crystal	system	functional	remark	result
clean anatase TiO2(101) surface	ordered monolayer of the thiol C10H5F17S (R-SH → RS* + H*, R = 1H,1H,2H,2H-perfluorodecyl, H* on a surface anion), 3.45 molecules/nm², 2 per cell	rev-vdW-DF2	this kind of calculation missed its lab check; such changes were mostly too negative; protons moved, so the layer isn't quite the equation's product	work function shift ΔΦ on coating (vacuum-level step, excluding band bending) 0.25 eV
bare W(110)	ordered monolayer of the sulfonic acid C8H18O3S (R-SO3H → RSO3* + ½ H2, R = octyl), 4.72 molecules per nm², 1 per cell	r2SCAN+rVV10 on rev-vdW-DF2 geometries	this kind of calculation missed its lab check; such changes were mostly too negative	WF shift vs. uncoated substrate -3.60 eV
bare Cu2O(111)	ordered monolayer of the thiol C6H5F9S (R-SH → RS* + H*, R = 1H,1H,2H,2H-perfluorohexyl, H* on a surface anion), 1.61 molecules per nm², 1 per cell	rev-vdW-DF2	this kind of calculation missed its lab check; such changes were mostly too negative; a non-stoichiometric surface may be more stable; includes a rearrangement of the surface	work function shift ΔΦ on coating (vacuum-level step, excluding band bending) -1.05 eV
bare Mo(110)	ordered monolayer of the alkyne C20H38 (R-C≡CH → RCC* + ½ H2, R = octadecyl), 3.58 molecules per nm², 1 per cell	r2SCAN+rVV10 on rev-vdW-DF2 geometries	this kind of calculation missed its lab check; such changes were mostly too negative	WF shift vs. uncoated substrate -0.92 eV
α-quartz SiO2(0001) with 9.7 geminal silanols per nm²	ordered monolayer of the aminosilane C16H37NSi (O-H* + R-SiMe2(NMe2) → O-SiMe2R* + HNMe2, R = dodecyl), 1.95 molecules per nm², 2 per cell	rev-vdW-DF2	this kind of calculation missed its lab check; such changes were mostly too negative	work function shift ΔΦ on coating (vacuum-level step, excluding band bending) -0.89 eV
clean Cu(111)	ordered monolayer of the phosphonic acid C18H39O3P (R-PO(OH)2 → RPO3* + H2, R = octadecyl), 5.21 molecules/nm², 2 per cell	rev-vdW-DF2	this kind of calculation missed its lab check; such changes were mostly too negative; includes a rearrangement of the surface	WF shift vs. uncoated substrate -0.59 eV
alpha-phase Al2O3 with a clean exposed (0001) plane	ordered monolayer of the thiol C12H23F3S (R-SH → RS* + H*, R = 12,12,12-trifluorododecyl, H* on a surface anion), 3.41 molecules/nm², 2 per cell	r2SCAN+rVV10 on rev-vdW-DF2 geometries	this kind of calculation missed its lab check; such changes were mostly too negative	work function shift ΔΦ on coating (vacuum-level step, excluding band bending) 2.45 eV
clean Co(0001)	ordered monolayer of the sulfonic acid C12H26O3S (R-SO3H → RSO3* + ½ H2, R = dodecyl), 3.17 molecules/nm², 1 per cell	optB88-vdW on rev-vdW-DF2 geometries	this kind of calculation missed its lab check; such changes were mostly too negative; noisy by about 0.05 eV	WF shift vs. uncoated substrate -0.07 eV
clean Au(111)	ordered monolayer of the carboxylic acid C19H38O2 (R-COOH → RCOO* + ½ H2, R = octadecyl), 3.92 molecules/nm², 2 per cell	r2SCAN+rVV10 on rev-vdW-DF2 geometries	this kind of calculation missed its lab check; such changes were mostly too negative; without the herringbone reconstruction	WF shift vs. uncoated substrate -0.63 eV
bare TiN(100)	ordered monolayer of the carboxylic acid C5H10O2 (R-COOH → RCOO* + ½ H2, R = butyl), 3.74 molecules per nm², 1 per cell	rev-vdW-DF2	this kind of calculation missed its lab check; such changes were mostly too negative	WF shift vs. uncoated substrate 0.16 eV
bare monoclinic HfO2(-111)	ordered monolayer of the phosphonic acid C6H6F9O3P (R-PO(OH)2 → RPO3H* + H*, R = 1H,1H,2H,2H-perfluorohexyl, H* on a surface anion), 2.29 molecules per nm², 1 per cell	r2SCAN+rVV10 on rev-vdW-DF2 geometries	this kind of calculation missed its lab check; such changes were mostly too negative; protons moved, so the layer isn't quite the equation's product	work function shift ΔΦ on coating (vacuum-level step, excluding band bending) 0.05 eV
clean AlN(10-10)	ordered monolayer of the thiol C18H38S (R-SH → RS* + H*, R = octadecyl, H* on a surface anion), 2.59 molecules/nm², 2 per cell	rev-vdW-DF2	this kind of calculation missed its lab check; such changes were mostly too negative	work function shift ΔΦ on coating (vacuum-level step, excluding band bending) -0.70 eV
clean Ru(0001)	ordered monolayer of the phosphonic acid C11H25O3P (R-PO(OH)2 → RPO3H* + ½ H2, R = undecyl), 3.17 molecules/nm², 1 per cell	BEEF-vdW on rev-vdW-DF2 geometries	this kind of calculation missed its lab check; such changes were mostly too negative	WF shift vs. uncoated substrate -2.07 eV
bare monoclinic WO3(001) substrate	ordered monolayer of the amine C6H7N (R-NH2 → RNH2*, R = phenyl), 1.84 molecules/nm², 1 per cell	optB88-vdW on rev-vdW-DF2 geometries	this kind of calculation missed its lab check; such changes were mostly too negative	work function shift ΔΦ on coating (vacuum-level step, excluding band bending) -1.07 eV
Si(111) with every atop Si site capped by one H atom	ordered monolayer of the alkyne C12H5F17 (Si-H* + R-C≡CH → Si-CH=CHR*, R = 1H,1H,2H,2H-perfluorodecyl), 3.13 molecules/nm², 2 per cell	rev-vdW-DF2	this kind of calculation missed its lab check; such changes were mostly too negative	work function shift ΔΦ on coating (vacuum-level step, excluding band bending) 0.94 eV
bare monoclinic ZrO2(-111) substrate	ordered monolayer of the thiol C10H5F17S (R-SH → RS* + H*, R = 1H,1H,2H,2H-perfluorodecyl, H* on a surface anion), 2.25 molecules/nm², 1 per cell	r2SCAN+rVV10 on rev-vdW-DF2 geometries	this kind of calculation missed its lab check; such changes were mostly too negative	work function shift ΔΦ on coating (vacuum-level step, excluding band bending) 0.62 eV